DFT results

At the rev-vdW-DF2 level, the bond-breaking step that turns adsorbed CoH(PF₃)₂ into adsorbed Co(PF₃)₂ plus hydrogen adatom on Co/Si-terminated CoSi(100) (remark: this method missed its lab check) shows an E_a from the adsorbed reactant of 0.44 eV.

At the rev-vdW-DF2 level, HCHO* → HCO* + H* on the Al-terminated RuAl(100) surface (remark: this method missed its lab check) shows an E_a from the adsorbed reactant of 0.83 eV and an E_TS − E(gas-phase reactant) of -1.06 eV.

According to RPBE//rev-vdW-DF2, the reaction Ru(Me-amd)(CO)* → Ru(CO)* + Me-amd* on Ru(0001) (Me-amd: N,N'-dimethylacetamidinate) has an E_a from the adsorbed reactant of 0.44 eV.

According to optB88-vdW//rev-vdW-DF2, the Co(CO)₃* fragmentation step giving Co(CO)₂* + CO* on an Co(0001) slab (remark: the same calculation in rev-vdW-DF2 missed its lab check; a ligand is bound by another atom than usual; the program warned about an electronic state) has an E_a from the adsorbed reactant of 0.18 eV.

According to r²SCAN+rVV10//rev-vdW-DF2, the reaction COOH* → COH* + O* on Cu(111) (remark: the same calculation in rev-vdW-DF2 missed its lab check; probably too high; only an estimate, as no saddle converged) has an E_a from the adsorbed reactant of 2.08 eV.

According to rev-vdW-DF2, the reaction Ti(CH3)2* → Ti(CH3)* + CH3* on Si-terminated TiSi(210) (axes b < c < a) (remark: this method missed its lab check) has an E_a from the adsorbed reactant of 1.06 eV.

At the r²SCAN+rVV10//rev-vdW-DF2 level, the reaction MoCp(CO)2(NO)* → MoCp(CO)(NO)* + CO* on Mo(321) precovered with 1.8 (Cp) per nm² (1.67 nm² cell) (remark: the same calculation in rev-vdW-DF2 missed its lab check on clean surfaces' barriers; an adsorbed state may be short-lived) shows an E_a from the adsorbed reactant of 0.43 eV.

According to r²SCAN+rVV10//rev-vdW-DF2, the decomposition of *SiH₃SiH₂ to *SiH₃ and *SiH₂ over ScSi(010) terminated by both Sc and Si (lattice constants c < a < b) (remark: the same calculation in rev-vdW-DF2 missed its lab check) has an E_a from the adsorbed reactant of 0.70 eV.

According to RPBE//rev-vdW-DF2, hydrogen loss from adsorbed CH₂ (CH₂* → CH* + H*) on the Si/Ti-terminated C54-TiSi₂(131) slab with bulk axes a < b < c has an E_a from the adsorbed reactant of 0.82 eV.

At the r²SCAN+rVV10//rev-vdW-DF2 level, Ni(c-CCHCHCHCH)* → Ni* + c-CCHCHCHCH* on Ni(111) (remark: the same calculation in rev-vdW-DF2 missed its lab check; the saddle has no imaginary mode on a rigid slab; the top lies below the separated reactants or products) shows an E_a from the adsorbed reactant of 0.80 eV.

According to r²SCAN+rVV10//rev-vdW-DF2, the Ir(CO)₃* fragmentation step giving Ir(CO)₂* + CO* on an Ir(211) slab (remark: the same calculation in rev-vdW-DF2 missed its lab check) has an E_a from the adsorbed reactant of 0.09 eV.

According to r²SCAN+rVV10//rev-vdW-DF2, the reaction Rh(acac)(CO)* → Rh(acac)* + CO* on Rh(211) (acac: acetylacetonate) (remark: the same calculation in rev-vdW-DF2 missed its lab check; the slab's lower magnetic state isn't used) has an E_a from the adsorbed reactant of 0.31 eV.

According to rev-vdW-DF2, the reaction Al(CH3CH(CH2)CH3)(CH2CHCH2)* → Al(CH3CH(CH2)CH3)* + CH2CHCH2* on Al/Ir-terminated IrAl(110) (remark: this method missed its lab check) has an E_a from the adsorbed reactant of 0.28 eV.

At the optB88-vdW//rev-vdW-DF2 level, the reaction Pt(cyclo[CH2CH2CHCHCH2CHCHCH])(CH3)2* → Pt(CH3)2* + cyclo[CH2CH2CHCHCH2CHCHCH]* on Si-terminated PtSi(011) (axes b < a < c) (remark: the same calculation in rev-vdW-DF2 missed its lab check; the saddle is mainly another motion than the bond's breaking) shows an E_a from the adsorbed reactant of 0.96 eV.

According to optB88-vdW//rev-vdW-DF2, the reaction CCN* → CN* + C* on Al/Ni-terminated NiAl(110) (remark: the same calculation in rev-vdW-DF2 missed its lab check) has an E_a from the adsorbed reactant of 1.37 eV.

At the optB88-vdW//rev-vdW-DF2 level, the splitting of Ta(CH₃O)₃* into Ta(CH₃O)₂* and CH₃O* on the TaSi₂(101̄2) surface with silicon as the outermost layer (remark: the same calculation in rev-vdW-DF2 missed its lab check; the surface itself rearranges; only an estimate, as no saddle converged) shows an E_a from the adsorbed reactant of 0.63 eV.

At the r²SCAN+rVV10//rev-vdW-DF2 level, the reaction Sc(N(CH3)2)3* → Sc(CH3NCH2)(N(CH3)2)2* + H* on Al/Sc-terminated Al3Sc(111) (remark: the same calculation in rev-vdW-DF2 missed its lab check) shows an E_a from the adsorbed reactant of 0.79 eV and an E_TS − E(gas-phase reactant) of -2.15 eV.

According to optB88-vdW//rev-vdW-DF2, the reaction CH3F* → CH3* + F* on Si-terminated NiSi2(111) (remark: the same calculation in rev-vdW-DF2 missed its lab check; a structure isn't fully relaxed) has an E_a from the adsorbed reactant of 0.61 eV and an E_TS − E(gas-phase reactant) of 0.40 eV.

According to RPBE//rev-vdW-DF2, the reaction BBB* → B2* + B* on Ru/Si-terminated CsCl-type RuSi(110) (remark: the surface itself rearranges; the saddle has no imaginary mode on a rigid slab) has an E_a from the adsorbed reactant of 1.23 eV.

According to r²SCAN+rVV10//rev-vdW-DF2, the bond-breaking step that turns adsorbed CH₃CH(CH₃)NCH into adsorbed CH₃CH(CH₂)NCH plus hydrogen adatom on Al/Co-terminated CoAl(110) (remark: the same calculation in rev-vdW-DF2 missed its lab check; the slab's lower magnetic state isn't used) has an E_a from the adsorbed reactant of 0.84 eV.

At the optB88-vdW//rev-vdW-DF2 level, the reaction HCO* → CH* + O* on Al-terminated Al3Ti(110) (remark: the same calculation in rev-vdW-DF2 missed its lab check) shows an E_a from the adsorbed reactant of 0.09 eV.

According to r²SCAN+rVV10//rev-vdW-DF2, the surface reaction cyclo[CCCH₂CHCHCHCHCH](ads) → cyclo[CCCHCHCHCHCHCH](ads) + H(ads) on IrSi(011) (Si termination, b < a < c setting) (remark: the same calculation in rev-vdW-DF2 missed its lab check; the barrier may be far too high, as the path may not begin at the reactant's lowest pose) has an E_a from the adsorbed reactant of 1.50 eV.